First-principles data

With rev-vdW-DF2, we obtain for the reaction of adsorbed Hf(NH2)Br3 to give adsorbed Hf(HBr)(NH)Br2 on a slab of HfN(100) terminated by Hf/N a N–H distance in the transition state, breaking bond of 2.53 angstrom, a length of the forming Br-H bond in the transition state of 1.45 angstrom, a transition-state imaginary-mode wavenumber with immobile slab atoms, sign dropped of 242 cm⁻¹, a net adsorbate charge at the transition state from Bader analysis of -0.66 e and a ZPVE correction to the forward barrier height of -0.19 eV. With rev-vdW-DF2, we obtain for the reaction N2H4* → NH2NH* + H* on Ir(100) a N–H distance in the transition state, breaking bond of 1.49 angstrom, a transition-state imaginary-mode wavenumber with immobile slab atoms, sign dropped of 1104 cm⁻¹, a net adsorbate charge at the transition state from Bader analysis of 0.07 e and a ZPVE correction to the forward barrier height of -0.22 eV. Calculations on *N2H4 → *NH2NH + *H on CO*-precovered Mo(110), 12.5 CO* nm⁻² (1.12 nm² cell) with rev-vdW-DF2 yield a N–H distance in the transition state, breaking bond of 1.31 angstrom, a transition-state imaginary-mode wavenumber with immobile slab atoms, sign dropped of 1245 cm⁻¹, a net adsorbate charge at the transition state from Bader analysis of -0.11 e and a ZPVE correction to the forward barrier height of -0.19 eV. With rev-vdW-DF2, we obtain for the reaction NH3* + F* → NH2* + HF* on Al-terminated Ni2Al3(10-11) a N–H distance in the transition state, breaking bond of 1.92 angstrom, a length of the forming H-F bond in the transition state of 0.97 angstrom, a transition-state imaginary-mode wavenumber with immobile slab atoms, sign dropped of 69 cm⁻¹, a net adsorbate charge at the transition state from Bader analysis of -0.98 e and a ZPVE correction to the forward barrier height of -0.07 eV.